Within r2SCAN meta-GGA, cubic Cu4PtSm in F-43m, no. 216 is found to have an enthalpy of formation of -0.39 eV/atom.
The (0001) facet of trigonal KNa$_{3}$P$_{4}$Th$_{2}$ in P-3m1, #164 was studied in r2SCAN+rVV10, where its ionization potential equals 2.39 eV.
rhombohedral BiCl$_{6}$LiMg in R3, #146 was studied in r2SCAN+rVV10, where its magnetic moment per atom equals 0.00 μB/atom.
orthorhombic CaS$_{4}$SiSr in Pnma, #62 was studied in r2SCAN meta-GGA, where its calculated smallest direct band-gap energy E$_{g}$,dir equals 3.62 eV.
Within r2SCAN meta-GGA, rhombohedral Cu$_{2}$S$_{5}$Sc$_{2}$Zn in R3m, #160 is found to have an enthalpy of formation of -1.38 eV/atom.
Within r2SCAN meta-GGA, bulk Si + 1 Sb − 3 Si (q = +1, config. 471916) is found to have an energy relative to the initial configuration of 0.02 eV.
Au(100)|MgO|NiO at +1.5% strain was studied in PBE, where its work function equals 4.66 eV, its ordering energy E$_{ord}$ equals 121 meV, its overlayer stress equals 5.53 N/m and its W$_{sep}$ equals 0.457 J/m^2.
Within HSE06 hybrid DFT, PbBiReO7 in P-3 is found to have a calculated smallest direct band-gap energy E$_{g}$,dir of 3.37 eV.
Within PBEsol, SiC: 4H-SiC with 1 O added, and 2 C and 1 Si removed, in charge state +2, structure 3b013c is found to have an energy relative to the initial configuration of -2.56 eV.
Within r2SCAN meta-GGA, the (1 1 0) facet of cubic GaY in Pm-3m, #221 is found to have an electron work function of 3.30 eV.
Within r2SCAN+rVV10, cubic AsRhZr in F-43m, #216 is found to have a volumetric mass density of 8.05 g/cc, a decomposition energy (negative if stable) of 36 meV/atom and a cohesive energy of 6.10 eV/atom.
Within r2SCAN meta-GGA, monoclinic O$_{22}$Sn$_{8}$Zr$_{3}$ in P2$_{1}$, #4 is found to have a volumetric mass density of 6.57 g/cc, a decomposition energy (negative if stable) of 36 meV/atom and a cohesive energy of 5.54 eV/atom.
As measured, SnO2 (P42/mnm) has a formation enthalpy of -577.6 kJ/mol (298 K). fluorite-type SnO2 in Fm-3m was studied in DFT (PBE), where its enthalpy of formation equals -1.36 eV/atom.
monoclinic AlAu$_{6}$CV$_{2}$ in P2/m, #10 (compare: mixture) was studied in PBEsol against the same mixture, where its PBEsol energy relative to the mixture of competing phases equals 3 meV/atom.
Within r2SCAN+rVV10, PbHf3Si4O16 in P-4m2 is found to have a magnetic moment per atom of 0.00 μB/atom.
Within r2SCAN meta-GGA, trigonal Al$_{4}$C$_{5}$Y$_{3}$ in P3m1, #156 (remark: the magnetic order is undecided) is found to have a maximum local moment m$_{max}$ of 0.57 μ_B, a μ_0M_s of 0.07 T, an absolute spin polarisation at the Fermi level of 80 % and an E(lowest non-FM order) − E(FM) of 0.6 meV per magnetic atom.